Simulation summary

Formula & System & Theory & Remark & O 1s binding energy (referenced to the vacuum level of the adsorbate-free surface, calibrated to one measured line) [eV] & O 1s core-level shift with respect to the substrate line [eV] \\
\hline
α-cristobalite SiO$_2$(101) surface with 4.9 single silanol groups per nm² & O atom (in C6H15O3Si; bonded to C and Si; accepting an H bond from O; one of 3 alike) of the adsorbed product of the step O-H* + Si(OEt)4 → O-Si(OEt)3* + EtOH, coverage 0.61 per nm² & HSE06 ΔSCF on r2SCAN+rVV10 geometries & its lab check passed, but had no case like this; the product may have lower forms & 538.12 & 0.16 \\